First-principles data

Pt5Ag in Pmmn, orthorhombic by DFT-r2SCAN -> formation energy 0.01 eV atom⁻¹
CsLi2ScO3 in Ama2, orthorhombic by DFT-r2SCAN -> atomic volume 15.0 Å³/atom
Ta2Re2C2N in P63/mmc, hexagonal by DFT-r2SCAN -> mass density 16.25 g/cm³, ΔE vs. competing phases 110 meV atom⁻¹, atomisation energy per atom 7.74 eV atom⁻¹, DOS at the Fermi level 0.27 per eV per atom
Na2SiB3 in R-3m by r2SCAN+rVV10, with faces that a learned potential relaxed and DFT didn't -> formation energy of a 5 nm nanoparticle from MLIP-relaxed slabs (no DFT relaxation) 0.016 eV atom⁻¹
CdZnGa4Se4S4 in P-42m by DFT-r2SCAN -> mass density 4.58 g/cm³, ΔE vs. competing phases 35 meV atom⁻¹, atomisation energy per atom 3.34 eV atom⁻¹
MnTi3O8 in P2/m by r2SCAN+U -> formation energy -2.90 eV atom⁻¹
Zr6In2N in Fm-3m, cubic, (111) face by DFT-r2SCAN -> work function 4.01 eV
KCaF3 in Pnma, (100) surface by DFT-r2SCAN -> surface formation energy 0.57 J m-2
LiBiMg7Sn3O16 in P1 by DFT-r2SCAN -> bulk elastic modulus 133 GPa
LaAg35 in P-6m2 by DFT (LDA) -> magnetization M 0.00 Bohr magnetons per atom
GeBr2 in Pnma, orthorhombic, (001) face by r2SCAN+rVV10 -> IP 6.11 eV
Ni6IrZn3Ga2 in P1 by DFT-r2SCAN -> atomic volume 11.9 Å³/atom